DFT results

Hf2 O1 Si1 [P6_3/mmc, hexagonal], biaxially strained by +1% in the (0001) plane by WC => DOS near E_F (about ±0.2 eV) 0.307 states/eV per atom
Hf1 Ir2 [Cmmm, orthorhombic] by DFT-r2SCAN => DOS near E_F (about ±0.2 eV) 0.557 states/eV per atom
SnSTe [P63mc] by mBEEF => DOS near E_F (about ±0.2 eV) 0.191 states/eV per atom
Ga1 Ir2 Sc1 [Fm-3m, cubic], (110) in-plane biaxial strain of +2%, no out-of-plane cell relaxation by DFT-r2SCAN => DOS near E_F (about ±0.2 eV) 0.120 states/eV per atom, total energy per atom referenced to zero strain 17.33 meV/atom, average in-plane normal stress (+ tensile, − compressive) 8.784 GPa
Cu1 Ni1 Sb2 Sr2 [P-6m2, hexagonal] by TASK => DOS near E_F (about ±0.2 eV) 0.503 states/eV per atom
Ga1 Si1 Ti1 [Cmcm, orthorhombic], at a pressure of 6 GPa by DFT-HSE06 => DOS near E_F (about ±0.2 eV) 0.323 states/eV per atom
L12 TiCo3 [Pm-3m, cubic], biaxially strained by -0.75% in the (001) plane by DFT-PBEsol (remark: doubtful: the cells may be in different spin or electronic states, so their differences needn't come from the stated change) => DOS near E_F (about ±0.2 eV) 1.323 states/eV per atom, Fermi velocity averaged over the Fermi surface 2.438 10⁵ m/s, spin polarisation in the vicinity of the Fermi level -19.06 %, maximum atom-resolved spin moment 0.199 μ_B, total energy per atom referenced to zero strain -4.108 meV/atom, average in-plane normal stress (+ tensile, − compressive) -0.466 GPa
La1 Ni1 Zn1 [P4/nmm, tetragonal], same cell size and shape as LaNiAl by DFT (LDA) => DOS near E_F (about ±0.2 eV) 1.031 states/eV per atom